Task: estimate the a collision-limit estimate on r2SCAN-D4//PBE0-D3(BJ) result for the gas-phase reaction CH3Br → CH3 + Br (remark: not checked against measurements).
Answer: log10 of the upper-bound first-order rate constant (s⁻¹) in the high-pressure limit at 200 °C -13.9, log10 of the upper-bound first-order rate constant (s⁻¹) in the high-pressure limit at 300 °C -8.6 and log10 of the upper-bound first-order rate constant (s⁻¹) in the high-pressure limit at 400 °C -4.8

Q: What does ωB97M-V//ωB97X-D3(BJ) give for the gas-phase DI process e⁻ + C3F8 → 2e⁻ + C2F5⁺ + CF3 (parent molecule: octafluoropropane)?
A: The 0 K thermochemical limit for the reaction is 13.15 eV.

Q: What does HSE06 (partly with r2SCAN force constants) + T-matrix and Boltzmann transport give for the point defect W_{C} in 3C-SiC [F-43m] (off-centre W configuration, q = +2, n_def = 1 × 10^20 cm^-3, phonon–electron scattering omitted) (remark: the same calculation in r2SCAN missed its lab check on dopants that give free carriers; the defect's scattering is probably a little low; from a small supercell, whose images affect the defect strongly)?
A: The avg. phonon-defect relaxation rate 1/τ_def (f = 2 THz) is 5.2 ns⁻¹, the avg. phonon-defect relaxation rate 1/τ_def (f = 3 THz) is 130 ns⁻¹, the avg. phonon-defect relaxation rate 1/τ_def (f = 4 THz) is 710 ns⁻¹, the avg. phonon-defect relaxation rate 1/τ_def (f = 6 THz) is 110 ns⁻¹, the avg. phonon-defect relaxation rate 1/τ_def (f = 8 THz) is 200 ns⁻¹ and the avg. phonon-defect relaxation rate 1/τ_def (f = 12 THz) is 150 ns⁻¹.

Q: What does scalar-relativistic Hartree-Fock give for a pair of neutral Cu and Cd atoms in vacuum (spin-polarized (unrestricted), lowest state found) (remark: unlike r2SCAN's)?
A: The net unpaired electron count at an internuclear distance of 0.45 Å is 3, the net unpaired electron count at an internuclear distance of 1.1 Å is 3 and the net unpaired electron count at an internuclear distance of 1.2 Å is 3.